CH2 adsorbed on Ir(111), with a quarter layer of O in fcc hollows (2×2), coverage 0.98 per nm², intact by RPBE (remark: partly dissociated, with a bond stretched by over 18%; at best metastable, as a reacted form is lower in r2SCAN+rVV10) => shortest bond from adsorbate C to surface Ir 2.03 angstrom